[r2SCAN] HfTi2Ir3 (P4/mmm): dip position in the reflection spectrum = 720 nm, dip reflectance = 51 %
[r2SCAN] Co3Sn2S2 (R-3m, No. 166): dip position in the reflection spectrum = 670 nm, dip reflectance = 42 %
[r2SCAN+rVV10] CaY2Bi2 (P4/mbm, No. 127): dip position in the reflection spectrum = 510 nm, dip reflectance = 35 %
[r2SCAN] Fe2Co (I4/mmm): dip position in the reflection spectrum = 400 nm, dip reflectance = 49 %